FeAuSb6 (C2/m) / r²SCAN+rVV10 / Fermi-level DOS projected onto Fe 3d orbitals (per eV per Fe atom): 0.72 / Fermi-level DOS projected onto Au 5d orbitals (per eV per Au atom): 0.20 / Fermi-level DOS projected onto Sb 5s orbitals (per eV per Sb atom): 0.058 / Fermi-level DOS projected onto Sb 5p orbitals (per eV per Sb atom): 0.25
NiPd2Cu3 (P-1) / r²SCAN / Fermi-level DOS projected onto Ni 3d orbitals (per eV per Ni atom): 1.53 / Fermi-level DOS projected onto Pd 4d orbitals (per eV per Pd atom): 0.42 / Fermi-level DOS projected onto Cu 3d orbitals (per eV per Cu atom): 0.16
Ta2NbMoB4 (Amm2) / r²SCAN / Fermi-level DOS projected onto Ta 5d orbitals (per eV per Ta atom): 0.43 / Fermi-level DOS projected onto Nb 4d orbitals (per eV per Nb atom): 0.43 / Fermi-level DOS projected onto Mo 4d orbitals (per eV per Mo atom): 0.64 / Fermi-level DOS projected onto B 2p orbitals (per eV per B atom): 0.069
CaLa₄Ag₅ (P4/mmm, no. 123) / r²SCAN / Fermi-level DOS projected onto Ca 3d orbitals (per eV per Ca atom): 0.48 / Fermi-level DOS projected onto La 5d orbitals (per eV per La atom): 1.12 / Fermi-level DOS projected onto La 4f orbitals (per eV per La atom): 0.12 / Fermi-level DOS projected onto Ag 4d orbitals (per eV per Ag atom): 0.064
AgMg₂SnSe₄ (I4̄2m, no. 121) / r²SCAN+rVV10 / Fermi-level DOS projected onto Ag 4d orbitals (per eV per Ag atom): 0.056 / Fermi-level DOS projected onto Sn 5s orbitals (per eV per Sn atom): 0.66 / Fermi-level DOS projected onto Sn 5p orbitals (per eV per Sn atom): 0.013 / Fermi-level DOS projected onto Se 4p orbitals (per eV per Se atom): 0.38
Ti₂Au₃Zn (P3̄m1, no. 164) / r²SCAN / Fermi-level DOS projected onto Ti 3d orbitals (per eV per Ti atom): 1.19 / Fermi-level DOS projected onto Au 5d orbitals (per eV per Au atom): 0.11 / Fermi-level DOS projected onto Zn 3d orbitals (per eV per Zn atom): 0.006
ScFeNiSi2 (I-4m2) / r²SCAN / Fermi-level DOS projected onto Sc 3d orbitals (per eV per Sc atom): 0.67 / Fermi-level DOS projected onto Fe 3d orbitals (per eV per Fe atom): 1.08 / Fermi-level DOS projected onto Ni 3d orbitals (per eV per Ni atom): 0.48 / Fermi-level DOS projected onto Si 3p orbitals (per eV per Si atom): 0.21
CaLaZn4 (Imm2) / r²SCAN / Fermi-level DOS projected onto Ca 3d orbitals (per eV per Ca atom): 0.69 / Fermi-level DOS projected onto La 5d orbitals (per eV per La atom): 1.43 / Fermi-level DOS projected onto La 4f orbitals (per eV per La atom): 0.17 / Fermi-level DOS projected onto Zn 3d orbitals (per eV per Zn atom): 0.009
Ba₆PtCuAu₂ (R3, no. 146) / r²SCAN / Fermi-level DOS projected onto Ba 5d orbitals (per eV per Ba atom): 0.65 / Fermi-level DOS projected onto Pt 5d orbitals (per eV per Pt atom): 0.060 / Fermi-level DOS projected onto Cu 3d orbitals (per eV per Cu atom): 0.024 / Fermi-level DOS projected onto Au 5d orbitals (per eV per Au atom): 0.020
Mg3Ga (P63/mmc) / r²SCAN / Fermi-level DOS projected onto Ga 4s orbitals (per eV per Ga atom): 0.078 / Fermi-level DOS projected onto Ga 4p orbitals (per eV per Ga atom): 0.65
CoPdAs₄ (P2/m, no. 10) / r²SCAN / Fermi-level DOS projected onto Co 3d orbitals (per eV per Co atom): 0.27 / Fermi-level DOS projected onto Pd 4d orbitals (per eV per Pd atom): 0.080 / Fermi-level DOS projected onto As 4s orbitals (per eV per As atom): 0.014 / Fermi-level DOS projected onto As 4p orbitals (per eV per As atom): 0.20
Fe₈RhS₈ (Fmmm, no. 69) / r²SCAN / Fermi-level DOS projected onto Fe 3d orbitals (per eV per Fe atom): 0.36 / Fermi-level DOS projected onto Rh 4d orbitals (per eV per Rh atom): 0.74 / Fermi-level DOS projected onto S 3p orbitals (per eV per S atom): 0.062
YMg₇Cu₅ (Imm2, no. 44) / r²SCAN / Fermi-level DOS projected onto Y 4d orbitals (per eV per Y atom): 1.59 / Fermi-level DOS projected onto Cu 3d orbitals (per eV per Cu atom): 0.082
CoGa2Al6 (P-62m) / r²SCAN / Fermi-level DOS projected onto Co 3d orbitals (per eV per Co atom): 0.38 / Fermi-level DOS projected onto Ga 4s orbitals (per eV per Ga atom): 0.020 / Fermi-level DOS projected onto Ga 4p orbitals (per eV per Ga atom): 0.21 / Fermi-level DOS projected onto Al 3p orbitals (per eV per Al atom): 0.17
ZrTaNbIr (F4̄3m, no. 216) / r²SCAN / Fermi-level DOS projected onto Zr 4d orbitals (per eV per Zr atom): 0.37 / Fermi-level DOS projected onto Ta 5d orbitals (per eV per Ta atom): 0.49 / Fermi-level DOS projected onto Nb 4d orbitals (per eV per Nb atom): 1.34 / Fermi-level DOS projected onto Ir 5d orbitals (per eV per Ir atom): 0.56
SmCr2Si2 (I4/mmm) / r²SCAN / Fermi-level DOS projected onto Sm 5d orbitals (per eV per Sm atom): 0.43 / Fermi-level DOS projected onto Cr 3d orbitals (per eV per Cr atom): 0.53 / Fermi-level DOS projected onto Si 3p orbitals (per eV per Si atom): 0.21
Ca₃Al₈ (Immm, no. 71) / r²SCAN / Fermi-level DOS projected onto Ca 3d orbitals (per eV per Ca atom): 0.40 / Fermi-level DOS projected onto Al 3p orbitals (per eV per Al atom): 0.28
Y₂IrSn₄ (Amm2, no. 38) / r²SCAN / Fermi-level DOS projected onto Y 4d orbitals (per eV per Y atom): 0.53 / Fermi-level DOS projected onto Ir 5d orbitals (per eV per Ir atom): 0.53 / Fermi-level DOS projected onto Sn 5s orbitals (per eV per Sn atom): 0.059 / Fermi-level DOS projected onto Sn 5p orbitals (per eV per Sn atom): 0.30
Y₂Pd₅Ge₃ (Cmc2₁, no. 36) / r²SCAN / Fermi-level DOS projected onto Y 4d orbitals (per eV per Y atom): 0.48 / Fermi-level DOS projected onto Pd 4d orbitals (per eV per Pd atom): 0.23 / Fermi-level DOS projected onto Ge 4s orbitals (per eV per Ge atom): 0.031 / Fermi-level DOS projected onto Ge 4p orbitals (per eV per Ge atom): 0.43
Tl2Mn2TiS6 (C2/m) / r²SCAN / Fermi-level DOS projected onto Tl 6s orbitals (per eV per Tl atom): 0.048 / Fermi-level DOS projected onto Tl 6p orbitals (per eV per Tl atom): 0.13 / Fermi-level DOS projected onto Mn 3d orbitals (per eV per Mn atom): 0.64 / Fermi-level DOS projected onto Ti 3d orbitals (per eV per Ti atom): 0.54 / Fermi-level DOS projected onto S 3p orbitals (per eV per S atom): 0.41
CaYbNi4Ge2 (P-6m2) / r²SCAN / Fermi-level DOS projected onto Ca 3d orbitals (per eV per Ca atom): 0.23 / Fermi-level DOS projected onto Yb 5d orbitals (per eV per Yb atom): 0.31 / Fermi-level DOS projected onto Yb 4f orbitals (per eV per Yb atom): 2.06 / Fermi-level DOS projected onto Ni 3d orbitals (per eV per Ni atom): 0.50 / Fermi-level DOS projected onto Ge 4s orbitals (per eV per Ge atom): 0.023 / Fermi-level DOS projected onto Ge 4p orbitals (per eV per Ge atom): 0.41
Ba₂Ca₂Mg₁₅ (R3̄m, no. 166) / r²SCAN / Fermi-level DOS projected onto Ba 5d orbitals (per eV per Ba atom): 1.18 / Fermi-level DOS projected onto Ca 3d orbitals (per eV per Ca atom): 0.65
FeNi3As2 (P-1) / r²SCAN / Fermi-level DOS projected onto Fe 3d orbitals (per eV per Fe atom): 0.66 / Fermi-level DOS projected onto Ni 3d orbitals (per eV per Ni atom): 0.59 / Fermi-level DOS projected onto As 4s orbitals (per eV per As atom): 0.045 / Fermi-level DOS projected onto As 4p orbitals (per eV per As atom): 0.27
Mg₂InTi₃S₈ (R3̄m, no. 166) / r²SCAN / Fermi-level DOS projected onto In 5s orbitals (per eV per In atom): 0.012 / Fermi-level DOS projected onto In 5p orbitals (per eV per In atom): 0.004 / Fermi-level DOS projected onto Ti 3d orbitals (per eV per Ti atom): 0.51 / Fermi-level DOS projected onto S 3p orbitals (per eV per S atom): 0.026